Computed values

Crystal	Space group	Case	Functional	Calculated band gap [eV]
trigonal Sn$_{2}$Zn$_{2}$S$_{3}$Se	P3m1, No. 156	on the lattice of Hg2Zn2S3Se	PBE	0.00